Calculated properties

At the r2SCAN level, MgZnO$_2$ (Pmc21) with 12.5% of the Zn sites occupied by Nb (2.6×10²¹ cm⁻³) (ordered alloy, neutral dopants (periodic supercell), pristine r2SCAN lattice, site symmetry C$_s$, spin-orbit coupling excluded) (remark: not checked against measurements; the host is distorted throughout the cell; another form is close in energy, and other methods may prefer it) shows a mean energy of the majority-spin Nb d level in the conduction band (above the valence band edge) of 4.92 eV, a bottom of the majority-spin Nb d level in the conduction band (above the valence band edge) of 4.08 eV, a top of the majority-spin Nb d level in the conduction band (above the valence band edge) of 5.49 eV, a filling of the majority-spin Nb d level in the conduction band of 0.0 % and a share on Nb of the majority-spin Nb d level in the conduction band of 61 %.